DFT results

When Al$_4$AsP$_2$Sb (Cm, #8) is calculated with GFN1-xTB (tight binding), the bulk elastic modulus is 70 GPa.
We ran DFT-PBE on Re$_2$S$_7$SeSn$_2$ (Pm, #6) and found that its calculated energy band gap is 0.00 eV.
When Fe4CoPd5 (P4/mmm) is calculated with PET-OMat-S (machine-learned potential), the frequency of the lowest Γ-point optical mode (negative values denote imaginary frequencies) is 52.34 cm⁻¹.
When tetragonal P$_2$Zn$_3$ ((001)-plane biaxial strain: -1.6%) is calculated with DFT-PBE, the harmonic mean of the directional hole effective masses is 0.195 m_0, the strain-induced change in total energy is 3.408 meV atom⁻¹ and the mean biaxial stress (tension positive) is -1.726 GPa.